Computed values

formula & symmetry & case & method & remark & result \\
\hline
zirconium disilicide (ZrSi$_{2}$) & Cmcm & $\mathrm{Al_{Si}}$, Si (4c), 1NN: Si, 2.60 Å & PBEsol & not checked against measurements & formation energy above that of the most favorable Al site, at the Zr-rich extreme where the formation energy of a native defect falls to zero 0.00 eV; formation energy above that of the most favorable Al site, at the Si-rich extreme where the formation energy of a native defect falls to zero 0.45 eV; E$_{f}$ − E$_{f}$,min for Al sites at mid-range chemical potentials 0.00 eV \\
CoSi & P213 & Al on Si's site & PBEsol & not checked against measurements & formation energy above that of the most favorable Al site, at the Co-rich extreme where the formation energy of a native defect falls to zero 0.00 eV; formation energy above that of the most favorable Al site, at the Si-rich extreme where the formation energy of a native defect falls to zero 0.00 eV; E$_{f}$ − E$_{f}$,min for Al sites at mid-range chemical potentials 0.00 eV \\
titanium disilicide (TiSi$_{2}$) & Cmcm & $\mathrm{Al_{Ti}}$ & PBEsol & not checked against measurements & formation energy above that of the most favorable Al site, at the Ti-rich extreme where the formation energy of a native defect falls to zero 4.01 eV; formation energy above that of the most favorable Al site, at the Si-rich extreme where the formation energy of a native defect falls to zero 0.23 eV; E$_{f}$ − E$_{f}$,min for Al sites at mid-range chemical potentials 2.12 eV \\